{"compound": "Si(100)-2×1 fully covered by Br-Si-Si-Br dimers", "system": "one impact of a neutral 25 eV Ne atom, θi = 0°, b = 0.93 Å from Br at +2.1 Å and 0.70 Å from Si at 0 Å relative to the top, T_slab = 0 K, depth positive below the host's top atom and negative above", "method": "r2SCAN molecular dynamics", "remark": "one trajectory, not a mean", "instantaneous slab kinetic energy (t = 250.5 fs) [eV]": 4.49, "instantaneous slab kinetic energy (t = 586.5 fs) [eV]": 3.31}